Calculated properties

According to r2SCAN, triclinic LiZnI7 (P1, triclinic) has a formation energy of -0.51 eV/atom. According to r²SCAN+rVV10, ZnIn2Te4 (I-42m) has a formation energy of -0.47 eV/atom. At the r2SCAN level, orthorhombic Na2PtTe2 (Cmc21, orthorhombic) shows a formation energy of -0.82 eV/atom. Experiment gives LiBO2 (P21/c) a formation enthalpy of -246 kcal/mol (polycrystal, 298 K, solution calorimetry). According to r2SCAN, monoclinic LiBO2 (C2, monoclinic) has a formation energy of -2.50 eV/atom. According to r2SCAN, rhombohedral HfH (R3m, rhombohedral) has a formation energy of -0.39 eV/atom. According to HSE06, cubic Ba2GePoO6 (Fm-3m, cubic) has a formation energy of -1.98 eV/atom. According to r²SCAN+rVV10, CsBaAs (P63/mmc) has a formation energy of -0.98 eV/atom. According to r2SCAN, hexagonal LuPdSn (P-62m, hexagonal) has a formation energy of -0.92 eV/atom. At the r2SCAN level, Ba5Ga (P-62m) shows a formation energy of 0.01 eV/atom. At the r2SCAN level, cubic KSi (P-43n, cubic) shows a formation energy of -0.14 eV/atom. According to HSE06, orthorhombic AlSiP (Imm2, orthorhombic) has a formation energy of -0.38 eV/atom. According to r2SCAN, monoclinic Cu3VO4 (Cm, monoclinic) has a formation energy of -1.36 eV/atom. At the r²SCAN+rVV10 level, rhombohedral Ba2Au2Te (R-3m, rhombohedral) shows a formation energy of -1.26 eV/atom. As measured, P3N5 (phase not stated) has a formation enthalpy of -71.4 kcal/mol (298 K). At the HSE06 level, alpha-P3N5 (C2/c) shows a formation energy of -0.37 eV/atom. At the r2SCAN level, tetragonal NaZn2AlTe4 (I-4, tetragonal) shows a formation energy of -0.64 eV/atom. At the r²SCAN+rVV10 level, BaMnAsF (P4/nmm) shows a formation energy of -2.24 eV/atom. At the r2SCAN level, tetragonal CaPt2Si2 (I4/mmm, tetragonal) shows a formation energy of -0.96 eV/atom. According to r2SCAN, Cs6LiO2 (Cmmm) has a formation energy of -0.84 eV/atom. According to r²SCAN+rVV10, trigonal Nb2CO2 (P-3m1, trigonal) has a formation energy of -1.84 eV/atom. According to r²SCAN+D4, RhTe3 (C2/m) has a formation energy of -0.30 eV/atom. According to r2SCAN, Na3AsS3 (P213) has a formation energy of -1.02 eV/atom. At the r2SCAN level, rhombohedral DyPaN2 (R-3m, rhombohedral) shows a formation energy of -1.86 eV/atom. At the r²SCAN+rVV10 level, triclinic BiBTeO5 (P1, triclinic) shows a formation energy of -1.62 eV/atom. At the r2SCAN level, monoclinic In2Al2AsP3 (Pc, monoclinic) shows a formation energy of -0.54 eV/atom. At the r²SCANh level, rhombohedral KRhO2 (R-3m, rhombohedral) shows a formation energy of -1.32 eV/atom. At the r²SCAN+rVV10 level, tetragonal RbCaBi (P4/nmm, tetragonal) shows a formation energy of -0.88 eV/atom. At the r²SCAN+rVV10 level, rhombohedral CuZn3Te3Br (R3m, rhombohedral) shows a formation energy of -0.46 eV/atom. Experimentally, RbC8 (Fddd) has a formation enthalpy of -47.8 kJ/mol. At the r2SCAN level, RbC8 (Pmmm) shows a formation energy of -0.05 eV/atom. In the lab, SnTe (Fm-3m) shows a formation enthalpy of -60.67 kJ/mol. At the vdW-DF-cx level, SnTe (R-3m) shows a formation energy of -0.22 eV/atom. According to r2SCAN, Hg2S3O10 (P2/c) has a formation energy of -1.10 eV/atom. According to r2SCAN, orthorhombic LiMgH3 (Pnma, orthorhombic) has a formation energy of -0.32 eV/atom. According to PBEsol, tetragonal UIrGa5 (P4/mmm, tetragonal) has a formation energy of -0.43 eV/atom.